DFT results

Task: estimate the RPBE ΔSCF on r²SCAN+rVV10 geometries result for a surface Mo atom (bonded to 10 Mo, and to 3 C of the adsorbate; 0.1 Å above the adsorbate-free surface's top heavy atom) beside reacted PhSH (split into C6H5S (on Mo) and H (on Mo)) on bare Mo(110) (coverage 0.89 per nm²) (remark: its lab check passed, but had no case like this; other products may be lower).
Answer: Mo 3d5/2 core-electron binding energy (CEBE) from EF on a scale anchored to one measured line 227.79 eV and EB(Mo 3d5/2) − EB(substrate Mo 3d5/2) -0.11 eV